First-principles data

| Formula | Symmetry | System | Theory | Remark | Result | measured |
|---|---|---|---|---|---|---|
| tetragonal Ta₈WRe₃Au₁₂ | P4mm, tetragonal | - | r²SCAN | - | net magnetic moment μ 0.0 μB per atom | - |
| tetragonal La₃Al₂O₇ | I4/mmm, tetragonal | (103) slab | r2SCAN+rVV10 | - | work function Φ 2.1 eV | - |
| orthorhombic PdO₂ | Pnnm, orthorhombic | - | r2SCAN+rVV10 | - | B0 215 GPa | - |
| trigonal MgAs₂O₆ | P3̄1m, trigonal | (0001) slab | r²SCAN | - | E_surf 1.1 J m⁻² | - |
| AcPdGe3 | I4mm | - | phonons alone in r2SCAN, at 300 K | - | mean free path of conduction electrons at 300 K with the r2SCAN meta-GGA 12.5 nm | - |
| monoclinic NaLiMgSiS₄ | Pc, monoclinic | - | HSE06 | - | theoretical Eg 4.7 eV | - |
| Pt2SnSiSe2 | P21 | - | r2SCAN+rVV10 | - | theoretical Eg 0.6 eV | - |
| orthorhombic In₂GeO₂N₂ | Imma, orthorhombic | - | r2SCAN+rVV10 | - | cohesive energy 4.42 eV atom⁻¹ | - |
| hexagonal ordered Hf₀.₅Zr₀.₅Be₂ | P6/mmm, hexagonal | - | PBEsol | - | mean atomic volume 13 Å³ per atom | - |
| orthorhombic BiInWO₆ | Pna2₁, orthorhombic | - | r2SCAN with the gap of HSE06, with independent particles | - | imaginary refractive index k of the film at 248 nm 0.98; 248 nm refractive index (RI) of the film 2.84 | - |
| orthorhombic CsBaVO₄ | Pnma, orthorhombic | - | r²SCAN | - | net magnetic moment μ 0.0 μB per atom | - |
| LiSr6Mg23 | Fm-3m | (111) surface | r²SCAN | - | E_surf 0.7 J m⁻² | - |
| hexagonal MgHf₃N₄ | P6₃/mmc, hexagonal | - | r²SCAN | - | RMS Fermi velocity vF,rms 3.92 10⁵ m/s; ωp (E ∥ a) 1.93 eV; ωp (E ∥ b) 1.93 eV; intraband plasma frequency for c-axis polarisation 1.54 eV | - |
| CuBe3CoO5 | R3m | temperature: 300 | Boltzmann equation in r2SCAN+U | - | average lattice thermal conductivity at 300 K (r2SCAN+U) 115.5 W/(m·K); κ_lat along the lowest-conductivity axis (T = 300 K, BTE, r²SCAN+U) 41.56 W/(m·K); ratio of maximum to minimum directional lattice thermal conductivity at 300 K from the Boltzmann transport equation with r2SCAN+U 3.67; mean relative phonon linewidth at 300 K (BTE, r2SCAN+U) 0.43 %; relative contribution of phonon coherences to the lattice thermal conductivity at 300 K (BTE, r2SCAN+U) 0.10 % | - |
| orthorhombic YGaAs₂ | Pmc2₁, orthorhombic | - | r²SCAN | - | high-frequency dielectric constant ε∞ (r2SCAN) 13.79 | - |
| α-quartz GeO₂ | - | - | r²SCAN | - | heat of formation -1.8 eV atom⁻¹ | formation enthalpy = -557.82 kJ/mol (hexagonal, 298 K) |
| monoclinic SrLaAlO₄ | P2₁/c, monoclinic | - | HSE06 | - | mean atomic volume 14 Å³ per atom | - |
| monoclinic Zn₂Sn₃O₈ | C2/m, monoclinic | - | r2SCANh | without LO-TO splitting | highest optical phonon frequency at Γ 666 cm⁻¹ | - |
| orthorhombic BOF | Pbca, orthorhombic | - | r²SCAN | - | mean atomic volume 10 Å³ per atom | - |
| trigonal BiInSi₂Te₆ | P312, trigonal | carriers: electrons, per-atom: 0.05 | r²SCAN | - | r2SCAN superconducting Tc for n-type doping of 0.05 electrons/atom 0.2 K; Tc (anisotropic, r2SCAN, 0.05 e⁻/atom doping) 0.2 K; r2SCAN electron-phonon coupling constant λ at a doping of 0.05 electrons per atom 0.35; r2SCAN logarithmically averaged phonon energy ħω_log with 0.05 added electrons per atom 8.3 meV | - |
| rhombohedral ordered MgSe₀.₇₅S₀.₂₅ | R3̄m, rhombohedral | (011̄8) slab | r2SCAN+rVV10 | - | E_surf 0.5 J m⁻² | - |
| rhombohedral La₂GeI₂ | R3̄m, rhombohedral | temperature: 300 | derived from AMSET without the carriers' screening of phonons (r2SCAN's bands fitted to HSE06's, with spin-orbit coupling), and from the phonons' Boltzmann equation (r2SCAN+D4) | - | maximum n-type thermoelectric figure of merit at 900 K (κL scaled from 300 K) 1.13 | - |
| orthorhombic MgMo₂O₅ | Cmcm, orthorhombic | - | r2SCAN+U | - | G 60 GPa; Young's modulus (Y) 160 GPa | - |
| monoclinic Zn₂PdPt₂O₈ | C2/m, monoclinic | - | r²SCAN | - | B0 137 GPa | - |